First-principles data

With rev-vdW-DF2, we obtain for the reaction CH3CHC(O)CHCHC* → CH2CHC(O)CHCHC* + H* on Rh(211) a C-H distance in the transition state (breaking bond) of 1.51 Å, a magnitude of the transition state's imaginary frequency (rigid slab) of 885 cm-1, a net Bader charge on the adsorbate in the transition state of -0.72 e and a zero-point correction to the forward barrier of -0.11 eV. With rev-vdW-DF2, we obtain for the H-elimination step cyclo[CH2CH2CH2CH2CH]* → cyclo[CH2CH2CH2CHCH]* + H* on an Mo(111) slab a C-H distance in the transition state (breaking bond) of 1.58 Å, a magnitude of the transition state's imaginary frequency (rigid slab) of 885 cm-1, a net Bader charge on the adsorbate in the transition state of -0.66 e and a zero-point correction to the forward barrier of -0.13 eV. With rev-vdW-DF2, we obtain for the reaction CHC(C)O* → CC(C)O* + H* on Ru(10-15) a C-H distance in the transition state (breaking bond) of 1.66 Å, a magnitude of the transition state's imaginary frequency (rigid slab) of 798 cm-1, a net Bader charge on the adsorbate in the transition state of -1.36 e and a zero-point correction to the forward barrier of -0.16 eV. Calculations on HCO* → CO* + H* on Al/Rh-terminated RhAl(110) with rev-vdW-DF2 yield a C-H distance in the transition state (breaking bond) of 1.33 Å, a magnitude of the transition state's imaginary frequency (rigid slab) of 252 cm-1, a net Bader charge on the adsorbate in the transition state of -0.62 e and a zero-point correction to the forward barrier of -0.14 eV. With rev-vdW-DF2, we obtain for CH3C(CH3)NC(CH3)NC(CH2)CH2* + O* → CH3C(CH2)NC(CH3)NC(CH2)CH2* + OH* on Cu(111) a C-H distance in the transition state (breaking bond) of 1.25 Å, a H-O distance in the transition state (forming bond) of 1.40 Å, a magnitude of the transition state's imaginary frequency (rigid slab) of 707 cm-1, a net Bader charge on the adsorbate in the transition state of -1.25 e and a zero-point correction to the forward barrier of -0.12 eV. With rev-vdW-DF2, we obtain for the decomposition of CH2CHC* into CHCHC* and H* over Ni/Si-terminated NiSi(010) (lattice constants ordered b < a < c) a C-H distance in the transition state (breaking bond) of 1.73 Å, a magnitude of the transition state's imaginary frequency (rigid slab) of 835 cm-1, a net Bader charge on the adsorbate in the transition state of -2.15 e and a zero-point correction to the forward barrier of -0.15 eV. Calculations on CH3C(CH2)CH3* dissociation to CH3C(CH)CH3* + H* at the (111) surface of iridium with rev-vdW-DF2 yield a C-H distance in the transition state (breaking bond) of 1.49 Å, a magnitude of the transition state's imaginary frequency (rigid slab) of 694 cm-1, a net Bader charge on the adsorbate in the transition state of -0.13 e and a zero-point correction to the forward barrier of -0.14 eV. With rev-vdW-DF2, we obtain for cyclo[C(CHCH2)CHCHCHCH](ads) + O(ads) → cyclo[C(CHCH)CHCHCHCH](ads) + OH(ads) on Co(0001) a C-H distance in the transition state (breaking bond) of 1.46 Å, a H-O distance in the transition state (forming bond) of 1.25 Å, a magnitude of the transition state's imaginary frequency (rigid slab) of 1501 cm-1, a net Bader charge on the adsorbate in the transition state of -1.58 e and a zero-point correction to the forward barrier of -0.15 eV.